Simulation summary

| crystal | symmetry | case | theory | remark | result |
|---|---|---|---|---|---|
| GaAlAs2 (P-4m2) with Mg on 3.12% of the Ga sites (3.4×10²⁰ cm⁻³) | - | ordered alloy, periodic array of neutral dopants, at the undoped r2SCAN lattice, no spin-orbit coupling | TASK on r2SCAN geometries | not checked against measurements | dopant scattering potential for holes (rms matrix element times cell volume, between states 0.48 Å⁻¹ apart and 0.17 eV from the band edge) 35 eV Å³ |
| the reaction CH3CH2OH* + F* → CH3CH2O* + HF* on Pt(111) | - | - | harmonic transition-state theory on RPBE//rev-vdW-DF2 | - | log10 of the backward rate constant in s⁻¹ (300 °C, per site at unit coverages) 11.1 |
| polar Pca2₁ phase of ZrO₂ doped with N on 3.12% of anion sites and compensated by vacancies on 1.56% of O sites | - | (111) orientation, 0% equibiaxial strain, Zr₃₂O₆₁N₂ simulation cell, homogeneous P reversal via Pbcm, O traversing the metal-ion planes | r2SCAN+rVV10 | - | mean travel of the anions relative to the cations 0.713 Å; effective charge of an anion over its travel -2.01 e |
| bilayer of HfSSe (S-Hf-Se from the bottom) with its upper layer shifted 1/6 of the cell's long diagonal from AbC CbA stacking | - | sites lettered from the bottom, anions in capitals, AbC AcB is at 1/3 | r2SCAN+rVV10 | not checked against measurements | energy relative to AbC AcB stacking 37.55 meV per unit cell; interlayer spacing between the facing atomic planes 3.444 Å; electrostatic potential step (vacuum above minus below) -99.6 mV |
| GaP | F-43m | Si on P's site at the P core of the Lomer edge dislocation, Burgers vector 1/2⟨110⟩, line along ⟨110⟩, glide plane (001), core structure: 5/7 ring, one defect per 15.4 Å of line | DFT (r2SCAN) | not checked against measurements; the crystal between the cell's cores is strongly sheared | transition level above the bulk valence band (0/-1, in the bulk) 0.08 eV |
| isolated Rh adatom at the B-type step (triangular microfacet) on Ag(111) | - | - | transition-state theory on r2SCAN+rVV10 | this method missed its lab check on barriers; the adatom is metastable, as it's lower once it enters or rearranges the surface; only a scale, as the barrier is under 3 kT | rate per path of hopping on the terrace (25 °C) 5.8e+11 s⁻¹; rate per path of hopping on the terrace (100 °C) 7.5e+11 s⁻¹; rate per path of hopping on the terrace (250 °C) 1e+12 s⁻¹; rate per path of hopping on the terrace (400 °C) 1.2e+12 s⁻¹ |
| CH2OH adsorbed on Ir(111) precovered with 3.9 CO per nm² | - | 1.03 nm² cell | rev-vdW-DF2 | - | shortest bond from adsorbate C to surface Ir 2.10 Å; shortest bond from adsorbate O to surface Ir 2.25 Å; C-H bond length within the adsorbate 1.10 Å; C-O bond length within the adsorbate 1.48 Å; O-H bond length within the adsorbate 0.98 Å |
| Al₃Sc | Pm3̄m, #221 | isolated 3.07 nm thick (111) slab, 13 atomic layers thick, top surface covered by an ordered fluorine overlayer at 3.5 atoms nm⁻², T = 300 K, current ∥ [101̄] | PBEsol on rescaled r2SCAN geometries | not checked against measurements | ballistic conductance per width 14.4 G₀/nm; ballistic conductance per cross-sectional area 0.366 ×10¹⁵ S/m²; ratio to the bulk's ballistic conductance per area 0.635; ratio to the bulk's conductivity (at the same constant relaxation time) 0.401; ratio to the clean film's ballistic conductance (along the same crystal direction) 0.960 |
| (001) silicon with HfO₂ over an interlayer of SiO₂ | - | O atom (bonded to 3 Hf at 2.03 to 2.17 Å; 5.2 Å from the defect's centre; 1.1 Å into the amorphous HfO2 from the SiO2/HfO2 interface nearest the channel's upper face) at an O vacancy (charge 0; 0.1 Å into the amorphous SiO2 from the SiO2/HfO2 interface nearest the channel's upper face) in a stack | r2SCAN ΔSCF on HSE06 geometries | atoms' shifts narrowly missed their lab check; one small model of the interface; includes this model's interface dipole | core-level O 1s binding-energy shift (relative to the mean line inside the amorphous SiO2 on the channel's upper face without the defect) -1.57 eV |
| cleavage of the Si–Si bond in the Si cluster model Si(SiH₃)F₂-SiH₃ by aqueous OH⁻ | - | 2 added explicit waters, c(etchant) = 1 mol/L, along the associative path | ωB97M-V/C-PCM//B3LYP-D4 | this method missed its lab check | Gibbs energy of the reactant complex relative to the separated reactants (25 °C) 40.5 kJ/mol; Gibbs energy of the first intermediate relative to the separated reactants (adduct, 25 °C) -77.8 kJ/mol; Gibbs energy of the second transition state relative to the separated reactants (Si-Si breaks, 25 °C) -38.5 kJ/mol; Gibbs energy of the second intermediate relative to the separated reactants (with the bond broken and a new group on the center, 25 °C) -50.2 kJ/mol; Gibbs energy of the third transition state relative to the separated reactants (H transfer, 25 °C) -45.0 kJ/mol; Gibbs energy of the product complex relative to the separated reactants (25 °C) -191.9 kJ/mol |
| the reaction H2O* → OH* + H* on Ru(0001) precovered with 11.8 F per nm² | - | 1.02 nm² cell | optB88-vdW//rev-vdW-DF2 | the same calculation in rev-vdW-DF2 missed its lab check on clean surfaces' barriers; the barrier may be too high, as the path starts above the reactants' lowest state | activation barrier from the adsorbed reactant 2.40 eV; reverse activation barrier from the separately adsorbed products 0.75 eV; energy of the transition state relative to the gas-phase reactant 0.93 eV; energy of the transition state less that on the clean surface, both relative to the gas 0.70 eV |
| polar Pca2₁ phase of HfO₂ with 6.25 cat.% Ba and compensating vacancies on 3.12% of O sites | - | (111) thin film, in-plane biaxial strain -2%, one Hf₃₀Ba₂O₆₂ quasirandom supercell, homogeneous ferroelectric switching along the Pbcm path in which O²⁻ penetrates the cation planes | DFT (LDA) | the same calculation in r2SCAN+rVV10 missed its lab check; real films switch at far lower fields | intrinsic coercive field from the path's steepest slope (forward) 17.2 MV/cm; intrinsic coercive field from the path's steepest slope (backward) 20.3 MV/cm |
| Cl transfer to the surface (Si₂Cl₆* → SiCl₂SiCl₃* + Cl*) on the Si-terminated Mo₃Si(110) slab with a preadsorbed Br layer of 5.9 atoms nm⁻² | - | slab cell with a surface area of 1.35 nm² | r2SCAN+rVV10//rev-vdW-DF2 | the same calculation in rev-vdW-DF2 missed its lab check on clean surfaces' barriers; DFT didn't follow the whole path; it binds differently on the clean surface; the clean surface's value is doubtful | energy of the transition state less that on the clean surface, both relative to the gas 1.53 eV |
| amorphous In-Ga-Zn oxide (In:Ga:Zn = 2:3:1) | - | Ga atom (neighbours O at 1.83, 1.84 and 1.85 Å; H at 1.62 Å; nearest metal Ga at 3.19 Å; 1.62 Å from the defect) at an O vacancy holding one H (charge +1; as H on metal; the missing O was bonded to 2 In and 2 Ga; nearest metals Ga at 1.9 Å, In at 2.3 Å, Ga at 2.5 Å, In at 2.8 Å and Ga at 3.6 Å) | LAK on r2SCAN geometries | such values missed their lab check; a learned potential made the glass | quadrupole coupling C_Q of ⁷¹Ga 2.9 MHz; field-gradient asymmetry η 0.64 |
| NbAs | I4₁md, #109 | isolated 0.69 nm thick (100) slab, 4 atomic layers thick, top surface covered by an ordered oxygen overlayer at 2.4 atoms nm⁻², T = 300 K, current ∥ [001] | RPBE on rescaled r2SCAN geometries | not checked against measurements; a slightly lower magnetic state may exist; for the clean film: a slightly lower magnetic state may exist | ratio to the clean film's ballistic conductance (along the same crystal direction) 0.625 |
| conversion of HF and GeH(OH)(SiH₃)₂ to H₂O and GeHF(SiH₃)₂ in an aqueous medium | - | 1 mol dm⁻³ in pure water, undissociated forms, no explicit solvent | PBE0-D3(BJ)/SMD//B3LYP-D4 | checked against only a few measurements; the continuum hydrates HF too weakly | Gibbs energy of reaction at 25 °C -28.9 kJ/mol |
| bare Mo(110) surface | - | N atom (in C4H12N2Ti; bonded to 2 C and Ti) of the adsorbed product of the step Ti(NMe2)3* → Ti(NMe2)2* + NMe2* (earlier: Ti(NMe2)4 dissociates at its bond to NMe2), 0.89 nm⁻² coverage | PBEsol ΔSCF on r2SCAN+rVV10 geometries | not checked against measurements; the product may have lower forms; the hole is probably overscreened in this small cell | core-level N 1s binding-energy shift (relative to N bonded to 2 C and Ti in gaseous Ti(NMe2)4, after adding the adsorbate-free surface's work function) -0.22 eV |
| non-crystalline CaMgSi₂O₆ | - | reaction Si-O + HF → Si-F + H-O of one molecule with one Si-O bond, single typical site: bond length 1.65 Å, Si under attack with 4 O neighbors, departing O with 2 Si neighbors and a bond angle of 121° | r2SCAN+rVV10 | barely checked against measurements; a learned potential made the glass; other bonds change too; probably about 0.2 eV too low, to judge by coupled cluster on molecules; the search is unsure in glasses with a metal; includes the molecule's move from another atom, where it may react more easily | activation barrier (from the molecule's lowest state beside the bond) 1.80 eV |
| hydroxylated rutile SnO2(110), with 4.7 terminal OH and 4.7 bridging OH per nm² | - | ordered monolayer of the silanetriol C12H28O3Si (O-H* + R-Si(OH)3 → O-Si(OH)2R* + H2O, R = dodecyl), molecular coverage 3.11 nm⁻², 2 per periodic cell | BEEF-vdW on rev-vdW-DF2 geometries | not checked against measurements; sensitive to the slab's thickness; the silanes aren't cross-linked | reaction energy per molecule (from the uncoated surface and the gas, negative if favourable) -1.02 eV |
| a-InGaO (In:Ga = 1:1) | - | O atom (bonded to 3 Ga; 2.46 Å from the defect) at an O vacancy with one H 3.0 Å away (charge +1; as H on metal; the missing O was bonded to 2 In and 2 Ga; the metals nearest to the vacant site are In at 2.2 Å, Ga at 2.4 Å, Ga at 2.4 Å, In at 2.8 Å and Ga at 3.4 Å) | DFT (r2SCAN) | such values missed their lab check; a learned potential made the glass | quadrupole coupling C_Q of ¹⁷O 6.64 MHz; field-gradient asymmetry η 0.51 |
| gaseous InH(OiPr) | - | name: hydrido(isopropoxo)indium | G0W0@ωB97X-D3(BJ)//ωB97X-D3(BJ) | not checked against measurements | binding energy of occupied level 13 (counted from the highest, with levels of like energy grouped) 18.9 eV; binding energy of occupied level 14 (counted from the highest, with levels of like energy grouped) 22.4 eV; binding energy of occupied level 15 (counted from the highest, with levels of like energy grouped) 23.8 eV; binding energy of occupied level 16 (counted from the highest, with levels of like energy grouped) 24.6 eV; binding energy of occupied level 17 (counted from the highest, with levels of like energy grouped) 24.7 eV; binding energy of occupied level 18 (counted from the highest, with levels of like energy grouped) 24.7 eV |
| α-cristobalite SiO2(101) with 4.9 single silanols per nm² | - | band of the symmetric C-H stretch of CH3 bonded to O (3 modes per cell) at the reacting site after the step Hf-O-H* + Ti(OMe)4 → Hf-O-Ti(OMe)3* + MeOH (earlier: HfCl4 binds at O-H and loses Cl as HCl, then H2O replaces the grafted group's Cl with OH, releasing HCl (three times)), 1.6 nm² cell | DFT-PBEsol | not checked against measurements; the product may have lower forms | infrared intensity (per cell, field normal to the surface) 61 km/mol |
| a-Al₂O₃/a-InGaZnO₄ stack | - | interstitial O (charge 0; 2.3 Å into the amorphous Al2O3 from the interface; nearest its centre are O at 0.0 Å, O at 1.5 Å and Al at 1.9 Å) in a stack | PBEsol on HSE06 geometries | atoms' shifts narrowly missed their lab check; one small model of the interface; includes a wider rearrangement of the stack; atoms move off their sites | initial-state O 1s binding-energy shift caused by the defect (one atom 3.3 Å from the defect's centre) 0.25 eV; initial-state O 1s binding-energy shift caused by the defect (mean over 2 atoms 3.4 Å from the defect's centre) 0.17 eV; initial-state Al 2p binding-energy shift caused by the defect (one atom 3.4 Å from the defect's centre) 0.46 eV |
| reaction TiCpCl3* → Ti(cyclo[CCHCHCHCH])Cl3* + H* on Al-terminated Al3Ti(110) precovered with 2.9 CH3CH(CH2)CH3 per nm² | - | slab cell with a surface area of 1.4 nm² | optB88-vdW//rev-vdW-DF2 | the same calculation in rev-vdW-DF2 missed its lab check on clean surfaces' barriers; the program warned about an electronic state; the layer rearranges into a higher form than its reference, and a lower one may exist; the search may have missed a lower arrangement of the layer | activation barrier from the adsorbed reactant 1.27 eV |